[r²SCAN+rVV10] bare Cu(111) surface, F atom (bonded to C; one of 6 alike) of intact adsorbed hexafluoroacetylacetone (enol), 1.14 nm⁻² coverage: bond length F-C = 1.35 Å, height above the adsorbate-free surface's top heavy atom = 3.0 Å
[r²SCAN+rVV10] α-cristobalite SiO2(101) slab terminated by 2.4 Me3SiO and 2.4 OH groups per nm² of surface, F atom (in CHF2; bonded to C; one of 2 alike) of reacted CF2 (turned into CHF2 (with H from the slab, on C)), 0.61 nm⁻² coverage (remark: one of several forms of this termination; other products may be lower): bond length F-C = 1.37 Å, height above the adsorbate-free surface's top heavy atom = 0.2 Å
[r²SCAN+rVV10] AlN(0001), with NH2 on three in four of the top Al atoms and NH3 on the rest, F atom (in CHF2; bonded to C; accepting 2 H bonds from N; one of 2 alike) of reacted CF2 (turned into CHF2 (with H from the slab, on N)), coverage 1.00 per nm² (remark: the slab has an unscreened polarization field; other products may be lower): bond length F-C = 1.43 Å, shortest hydrogen-bond length from H to its acceptor (accepted from N) = 2.05 Å, height above the adsorbate-free surface's top heavy atom = 2.0 Å
[r²SCAN+rVV10] bare W(110) surface, F atom (bonded to C, and to W of the surface) of intact adsorbed hexafluoroacetylacetone (enol), 0.88 nm⁻² coverage: bond length F-C = 1.39 Å, bond length F-W (to the surface) = 2.52 Å, height above the adsorbate-free surface's top heavy atom = 2.5 Å
[HSE06 at r²SCAN's lattice] 4H-silicon carbide [P63mc], complex of a substitutional vanadium impurity at the Si site and the F interstitial, 4H host, defect with charge +2 and Cs point-group symmetry: bond length F-C (at the defect) = 1.435 Å
[r²SCAN+rVV10] gaseous fluoromethane (CH3F), F atom (bonded to C), in the isolated-molecule limit: bond length F-C = 1.39 Å
[r²SCAN+rVV10] bare NiSi(010), in the setting Pnma, whose b is the shortest axis, F atom (in C2F3O; bonded to C; one of 3 alike) of reacted CF3COOH (split into OH (on Si) and C2F3O (on Ni and Si)), coverage 0.89 per nm² (remark: the thin slab distorts; the surface is metastable, as it has a lower form; other products may be lower): bond length F-C = 1.36 Å, height above the adsorbate-free surface's top heavy atom = 3.2 Å
[r²SCAN+rVV10] Ru(0001), with a full layer of H in fcc hollows, F atom (in CHF3, which has no bond to the surface; bonded to C; one of 3 alike) of reacted CF3 (turned into CHF3 (with H from the slab, with no bond to the surface)), coverage 0.99 per nm² (remark: other products may be lower): bond length F-C = 1.34 Å, height above the adsorbate-free surface's top heavy atom = 3.4 Å
[r²SCAN+rVV10] bare Rh(111) surface, F atom (bonded to C; one of 3 alike) of intact adsorbed CF3, 1.01 nm⁻² coverage: bond length F-C = 1.36 Å, height above the adsorbate-free surface's top heavy atom = 2.7 Å
[r²SCAN+rVV10] clean (100)-oriented TiN surface, F atom (in C5H2F5O2; bonded to C, and to Ti of the surface) of reacted hexafluoroacetylacetone (enol) (split into C5H2F5O2 (on Ti) and F (on Ti)), 0.86 nm⁻² coverage (remark: other products may be lower): bond length F-C = 1.41 Å, bond length F-Ti (to the surface) = 2.38 Å, height above the adsorbate-free surface's top heavy atom = 2.2 Å
[r²SCAN+rVV10] β-Si3N4(0001) surface with 6.0 NH2 and 6.0 NH groups per nm², F atom (in C2F3O2, which has no bond to the surface; bonded to C; one of 3 alike) of reacted CF3COOH (split into C2F3O2 (with no bond to the surface) and H (on N)), 0.67 nm⁻² coverage (remark: other products may be lower): bond length F-C = 1.34 Å, height above the adsorbate-free surface's top heavy atom = 3.0 Å
[r²SCAN+rVV10] (2×2) phase of fcc-site O on Ir(111) at 1/4 ML coverage, F atom (bonded to C) of intact adsorbed CF, 0.98 nm⁻² coverage (remark: at best metastable, as a reacted form is lower; a bond of the surface opens): bond length F-C = 1.32 Å, height above the adsorbate-free surface's top heavy atom = 1.8 Å